DFT results

formula	symmetry	theory	result
Sc5Ga2Te2	Cmce	r²SCAN	N_3d(EF) of Sc in states/(eV·Sc atom) 0.66; N_4s(EF) of Ga in states/(eV·Ga atom) 0.004; N_4p(EF) of Ga in states/(eV·Ga atom) 0.064; N_5s(EF) of Te in states/(eV·Te atom) 0.005; N_5p(EF) of Te in states/(eV·Te atom) 0.035
Sr2Pt(OH)8	P2_1/c	r²SCAN	band gap pressure coefficient 6.3 meV/GPa; calculated hydrostatic deformation potential of the gap (dE_g/dlnV) -0.37 eV; calculated volume deformation potential of the minimum direct band gap -0.30 eV; B 59.3 GPa